Sb4SSe5 (C2/m) by PET-OMat-S (machine-learned potential) → shear modulus (Hill average) 14.22 GPa, Young's modulus (Hill average) 35.64 GPa, Poisson's ratio (Hill average) 0.253, longitudinal speed of sound in a polycrystal 2.903 km/s, transverse speed of sound in a polycrystal 1.669 km/s, elastic Debye temperature 178.2 K
CaNi2Pd2Pb6 (Amm2) by PET-OMat-S (machine-learned potential) → shear modulus (Hill average) 17.24 GPa, Young's modulus (Hill average) 47.38 GPa, Poisson's ratio (Hill average) 0.374, longitudinal speed of sound in a polycrystal 2.863 km/s, transverse speed of sound in a polycrystal 1.285 km/s, elastic Debye temperature 151.0 K
PtMg7 (Fm-3m) by SevenNet-l3i5 (machine-learned potential) → shear modulus (Hill average) 14.32 GPa, Young's modulus (Hill average) 39.70 GPa, elastic constant C11 71.55 GPa, elastic constant C12 51.49 GPa, elastic constant C44 18.18 GPa, Poisson's ratio (Hill average) 0.386
Mn3Pt4In (I4/mmm) by MACE-MPA-0 (machine-learned potential) (remark: not the ground state) → shear modulus (Hill average) 50.83 GPa, Young's modulus (Hill average) 138.8 GPa, elastic constant C11 246.1 GPa, elastic constant C12 107.2 GPa, elastic constant C13 163.3 GPa, elastic constant C33 192.0 GPa
PbNbF6 (Fm-3m) by PET-MAD-S 1.6 (machine-learned potential) → shear modulus (Hill average) 10.98 GPa, Young's modulus (Hill average) 30.83 GPa, elastic constant C11 124.2 GPa, elastic constant C12 18.03 GPa, elastic constant C44 0.32 GPa, Poisson's ratio (Hill average) 0.404
Cd2Be3S5 (I-4m2) by MACE-MPA-0 (machine-learned potential) → shear modulus (Hill average) 32.09 GPa, Young's modulus (Hill average) 83.32 GPa, elastic constant C11 119.4 GPa, elastic constant C12 26.06 GPa, elastic constant C13 54.78 GPa, elastic constant C33 113.2 GPa
ScZr2NbC4 (Imma) by PET-OMAD-S (machine-learned potential) → shear modulus (Hill average) 151.1 GPa, Young's modulus (Hill average) 367.1 GPa, highest zone-centre vibration of the computed cell 698.4 cm⁻¹, energy relative to the P2/m order 17.26 meV/atom, Poisson's ratio (Hill average) 0.215, longitudinal speed of sound in a polycrystal 8.103 km/s
Cr3S4 (R-3) by SevenNet-0 (machine-learned potential) → shear modulus (Hill average) 25.82 GPa, Young's modulus (Hill average) 63.47 GPa, elastic constant C11 77.76 GPa, elastic constant C12 20.49 GPa, elastic constant C13 23.77 GPa, elastic constant C33 61.33 GPa
MnFe2Ge3 (Cmmm) by HSE06 (remark: doubtful) → shear modulus (Hill average) 58.34 GPa, Young's modulus (Hill average) 142.7 GPa, Poisson's ratio (Hill average) 0.223, longitudinal speed of sound in a polycrystal 4.992 km/s, transverse speed of sound in a polycrystal 2.980 km/s, elastic Debye temperature 388.1 K
SnSe2 (Pbca) by BEEF-vdW (remark: doubtful) → shear modulus (Hill average) 7.40 GPa, Young's modulus (Hill average) 20.69 GPa, elastic constant C11 49.53 GPa, elastic constant C12 26.09 GPa, elastic constant C44 5.39 GPa, Poisson's ratio (Hill average) 0.398
Fe3CoNi12 (P4/mmm) by PET-OMat-S (machine-learned potential) → shear modulus (Hill average) 94.23 GPa, Young's modulus (Hill average) 237.8 GPa, elastic constant C11 242.4 GPa, elastic constant C12 128.5 GPa, elastic constant C13 128.3 GPa, elastic constant C33 242.5 GPa
Pb2SnHgSe4 (P2/m) by MACE-MPA-0 (machine-learned potential) → shear modulus (Hill average) 10.27 GPa, Young's modulus (Hill average) 28.66 GPa, Poisson's ratio (Hill average) 0.396, longitudinal speed of sound in a polycrystal 2.757 km/s, transverse speed of sound in a polycrystal 1.145 km/s, elastic Debye temperature 127.3 K
Sc4Ag2HgAl (R-3m) by PET-OMat-S (machine-learned potential) → shear modulus (Hill average) 31.63 GPa, Young's modulus (Hill average) 83.54 GPa, elastic constant C11 133.6 GPa, elastic constant C12 55.34 GPa, elastic constant C13 44.16 GPa, elastic constant C33 144.3 GPa
MgLaNi2Ga2 (P-3m1) by SevenNet-l3i5 (machine-learned potential) → shear modulus (Hill average) 31.22 GPa, Young's modulus (Hill average) 83.49 GPa, elastic constant C11 151.1 GPa, elastic constant C12 74.98 GPa, elastic constant C13 58.31 GPa, elastic constant C33 103.9 GPa
SnP2 (Pa-3) by SevenNet-0 (machine-learned potential) → shear modulus (Hill average) 20.08 GPa, Young's modulus (Hill average) 53.47 GPa, elastic constant C11 79.10 GPa, elastic constant C12 39.67 GPa, elastic constant C44 20.33 GPa, Poisson's ratio (Hill average) 0.331
TaNi7 (P-6m2) by EAM (force field) → shear modulus (Hill average) 79.10 GPa, Young's modulus (Hill average) 207.4 GPa, elastic constant C11 327.8 GPa, elastic constant C12 149.9 GPa, elastic constant C13 104.0 GPa, elastic constant C33 287.7 GPa
Mo3PtB4 (Pmmm) by PET-OMat-S (machine-learned potential) → shear modulus (Hill average) 116.9 GPa, Young's modulus (Hill average) 307.2 GPa, Poisson's ratio (Hill average) 0.315, longitudinal speed of sound in a polycrystal 6.431 km/s, transverse speed of sound in a polycrystal 3.345 km/s, elastic Debye temperature 509.6 K
GaAl6N4As3 (R3m) by PET-MAD-S 1.6 (machine-learned potential) → shear modulus (Hill average) 57.13 GPa, Young's modulus (Hill average) 147.0 GPa, elastic constant C11 181.5 GPa, elastic constant C12 58.81 GPa, elastic constant C13 76.22 GPa, elastic constant C33 271.1 GPa
Hf2AlN (R3m) by PET-OMAD-S (machine-learned potential) → shear modulus (Hill average) 86.54 GPa, Young's modulus (Hill average) 217.2 GPa, elastic constant C11 258.4 GPa, elastic constant C12 83.36 GPa, elastic constant C13 97.69 GPa, elastic constant C33 254.7 GPa
KNbSe2 (P6_3/mmc) by optB88-vdW → shear modulus (Hill average) 39.05 GPa, Young's modulus (Hill average) 96.40 GPa, elastic constant C11 110.3 GPa, elastic constant C12 37.73 GPa, elastic constant C13 30.81 GPa
WTiSn2S8 (C2/m) by PET-OMAD-S (machine-learned potential) → shear modulus (Hill average) 24.15 GPa, Young's modulus (Hill average) 59.04 GPa, Poisson's ratio (Hill average) 0.222, longitudinal speed of sound in a polycrystal 3.825 km/s, transverse speed of sound in a polycrystal 2.285 km/s, elastic Debye temperature 269.9 K
NaLaSn2O6 (P4/mmm) by SevenNet-l3i5+D3(BJ) (machine-learned potential) → shear modulus (Hill average) 77.21 GPa, Young's modulus (Hill average) 199.0 GPa, elastic constant C11 290.9 GPa, elastic constant C12 76.06 GPa, elastic constant C13 97.36 GPa, elastic constant C33 289.1 GPa
Co2CuIn (P4/mmm) by MACE-MPA-0 (machine-learned potential) (remark: doubtful: it relaxed to a cell whose proportions differ from the given one's by over 8%) → shear modulus (Hill average) 54.13 GPa, Young's modulus (Hill average) 143.0 GPa, elastic constant C11 186.6 GPa, elastic constant C12 123.0 GPa, elastic constant C13 113.0 GPa, elastic constant C33 143.6 GPa
ThSi2-type YSi2 (I4_1/amd) by PET-MAD-S 1.6 (machine-learned potential) → shear modulus (Hill average) 24.46 GPa, Young's modulus (Hill average) 66.86 GPa, elastic constant C11 120.0 GPa, elastic constant C12 66.12 GPa, elastic constant C13 74.46 GPa, elastic constant C33 90.34 GPa